[HSE] orthorhombic FeLi3Cs2O4 in #72: theoretical minimum direct band gap = 3.90 eV